DFT results

HSE06 run on TiRuSi (Pnma) finished: electronic density of states near the Fermi level (within about 0.4 eV) = 0.197 states/eV per atom
r2SCAN+D3(BJ)-ATM run on SrPd4Si (Pmma), neutral Sr self-interstitial (Sr_i), supercell of 24 atoms finished: electronic density of states near the Fermi level (within about 0.4 eV) = 0.385 states/eV per atom
r2SCAN run on LaYPS (R3m), Cl substitutional on S (Cl_S), 1 out of 7 finished: electronic density of states near the Fermi level (within about 0.4 eV) = 0.359 states/eV per atom
vdW-DF2 run on ordered Ba0.875Ca0.125 (Fm-3m) finished: electronic density of states near the Fermi level (within about 0.4 eV) = 1.759 states/eV per atom